Simulation summary

At the r2SCAN+D3(BJ) level, an ultrathin sheet of trigonal CeH2P2O6 (space group P-3m1) (3-layer slab) shows a calculated energy gap of 1.69 eV. At the HSE06 level, Y12SiGeTe6Se4 (space group C2/m) shows a calculated energy gap of 0.00 eV. At the LDA (VWN) level, tetragonal HfTiMoPd (space group P4mm) shows a calculated energy gap of 0.00 eV. In experiments on bulk PbSe (halite, Fm-3m), the band gap is 0.26 eV (298 K). At the r²SCAN level, the (10-10) surface of PbSe (space group P63/mmc) (3.6 Å film) shows a calculated energy gap of 0.00 eV. At the N12 level, hexagonal CaCu2Al (space group P63/mmc) shows a calculated energy gap of 0.00 eV. At the HSE06 level, tetragonal In4B4P2SbAs5 (space group I-42m) shows a calculated energy gap of 0.50 eV. According to HSE12s, a monoclinic In3PSb2(010) slab (space group Cm) (20.1 Å thin film) has a calculated energy gap of 0.80 eV. At the HSE12 level, a rhombohedral HgSnBi2(11-20) slab (space group R-3m) (6.6 Å thin film) shows a calculated energy gap of 0.00 eV. At the HISS level, hexagonal LuAgSn (space group P63mc) shows a calculated energy gap of 0.00 eV. According to HISS, orthorhombic In4PAs3 (space group Pmn21) has a calculated energy gap of 0.90 eV. According to vdW-DF3-opt2, a hexagonal IrPd5(11-20) slab (space group P-6m2) (8.2 Å thin film) has a calculated energy gap of 0.00 eV. According to HSE06, a cubic TaRhCoZn(110) slab (space group F-43m) (6.4 Å thin film) has a calculated energy gap of 0.00 eV. At the HSE06 level, a tetragonal BaCo2N2(101) slab (space group I4/mcm) (5.0 Å thin film) shows a calculated energy gap of 0.00 eV. At the HISS+SOC level, a (010) surface slab of MgHgS2 (≈9-Å-thick layer with the outermost Hg substituted by Zn, indices in the ordered crystal's lattice basis) shows a calculated energy gap of 3.41 eV. At the HSE06 level, tetragonal MgYScPd3 (space group I4/mmm) shows a calculated energy gap of 0.00 eV. According to HSE06, a hexagonal Sc2ZrO(10-10) slab (space group P63/mmc) (5.4 Å thin film) has a calculated energy gap of 0.00 eV. At the TM level, a trigonal ScZr2N3(10-10) slab (space group P-3m1) (8.3 Å thin film) shows a calculated energy gap of 0.00 eV. At the rev-vdW-DF2 level, Mg2LaPt (space group Cmcm) shows a calculated energy gap of 0.00 eV. According to HSE06+D3, an ultrathin sheet of monoclinic PbCdI4 (space group C2/m) (2-layer slab) has a calculated energy gap of 3.03 eV. According to HSEsol+SOC, a monoclinic Ge2STe(100) slab (space group P21/m) (17.3 Å thin film) (remark: doubtful: the cells may differ in a second way, such as a distortion that only some of them made, so their differences needn't come from the stated change) has a calculated energy gap of 1.25 eV. At the HSE12 level, a (001) surface slab of CaPtH4 (≈10-Å-thick layer with the outermost H substituted by Br, indices in the ordered crystal's lattice basis) shows a calculated energy gap of 0.00 eV. At the HSE06 level, a monoclinic In3GaAl2N6(100) slab (space group C2) (9.9 Å thin film) shows a calculated energy gap of 1.90 eV. According to optB86b-vdW, orthorhombic Sc6IrAg5 (space group Cmmm) has a calculated energy gap of 0.00 eV. At the TM level, tetragonal LaTi2Rh2 (space group I4/mmm) shows a calculated energy gap of 0.00 eV.